Calculated properties

formula, case, functional, remark, initial-state ΔBE(O 1s) vs. the O mean in the defect-free film [eV], initial-state ΔBE(O 1s) vs. the same atom without the defect [eV]
underdense amorphous InGaZnO4 of density 5.53 g/cm³, "O atom (bonded to 1 Ga and 2 Zn; 3.95 Å from the defect) at an O vacancy (charge +2; the missing O was bonded to 2 In and 1 Ga; nearest metals In at 2.2 Å, Ga at 2.3 Å, In at 2.4 Å, In at 3.3 Å and Ga at 3.6 Å)", DFT-r2SCAN, "not checked against measurements; a learned potential made the glass; without the cell's charged background, about 0.2 eV higher per unit of positive charge; with the core hole its sign may differ", -0.17, -0.05